Calculations on cubic Laves phase Co₂Hf with vdW-DF-cx yield a spin moment per Hf atom of 0.05 Bohr magnetons and a spin moment per Co atom of 0.34 Bohr magnetons.